## non-crystalline In–Ga–Zn oxide with [In]:[Ga]:[Zn] = 2:1:2, O atom (bonded to 2 In and 2 Zn; 3.27 Å from the defect) at interstitial H (charge -1; as a hydroxyl; nearest metals Zn at 2.4 Å, In at 2.5 Å, Zn at 2.7 Å, Zn at 2.7 Å and In at 2.9 Å)
HSE06 on r2SCAN geometries results
remark: such values missed their lab check; a learned potential made the glass; metals trap two of the electrons, and in HSE06 such forms are almost never as stable as charge +1; includes a lasting rearrangement of the glass
¹⁷O quadrupolar coupling constant C_Q: 1.45 MHz

## gas-phase reaction SiCl2(CH3)2 → SiCl(CH2)(CH3) + HCl
transition-state theory on ωB97M-V//PBE0-D3(BJ) with Lindemann falloff results
remark: this method missed its lab check on main-group rates; the saddle lies below the separated products
log10(k/s⁻¹) at 300 °C and 100 Pa N2: -15.9